First-principles data

## dolomite-type CaSnB2O6
r²SCAN+rVV10 results
remark: without LO-TO splitting
highest zone-center phonon: 1244 cm-1

## Zn2RbCl5 in P31m
r²SCAN+rVV10 results
remark: without LO-TO splitting
highest zone-center phonon: 350 cm-1

## ZnBe2Cl6 in Ibam
r²SCAN+rVV10 results
remark: without LO-TO splitting
highest zone-center phonon: 671 cm-1

## Cs2GeSe4 in C2/m
r²SCAN+rVV10 results
remark: without LO-TO splitting
highest zone-center phonon: 330 cm-1